Simulation summary

Cu3ZrTe4 [P-43m] by r²SCAN+rVV10 => Vzz(Cu) -0.84 ×10²¹ V/m², EFG asymmetry parameter η at the Cu site 0.00, modulus of the copper nuclear quadrupole coupling e²Qq/h 4.46 MHz, highest ν_NQR(Cu) 2.23 MHz, Vzz(Zr) 0.00 ×10²¹ V/m², Vzz(Te) -22.0 ×10²¹ V/m²
Ag5RuLa6 [Cmmm, no. 65] by r²SCAN => Vzz(Ru) 1.94 ×10²¹ V/m², EFG asymmetry parameter η at the Ru site 0.69, modulus of the ruthenium nuclear quadrupole coupling e²Qq/h 21.5 MHz, highest ν_NQR(Ru) 6.00 MHz